Simulation summary

At the r²SCAN+rVV10 level, cubic ordered Cs0.5K0.5Au in #225 shows a mass per unit volume of 7.05 g/cm³ and an E_coh of 2.57 eV/atom.

According to r2SCAN, orthorhombic TiLi5P3 in #44 has an E_f of -0.90 eV/atom.

According to r2SCAN, tetragonal Sn9Rb4 in #107 has a signed distance to the hull of all other phases (positive above) of -5 meV per atom.

Experimentally, YLiO2 (phase not stated) has a density of 4.12 g/cm³. According to PBEsol, monoclinic YLiO2 in #14 has a mass per unit volume of 4.92 g/cm³.

At the r2SCAN level, TaMoC2 in R-3m shows a Ta d-band centre (occupied states only) of -5.58 eV.

At the r²SCAN0 level, tetragonal ordered Cs0.5Li0.5Cl in #129 shows an atomic volume of 28.4 Å³/atom.

According to r2SCAN, Mn3Al2 in P4132 has an atomic volume of 14.6 Å³/atom.

According to PBE, orthorhombic In2Eu in #65 has an E_f of -0.41 eV/atom.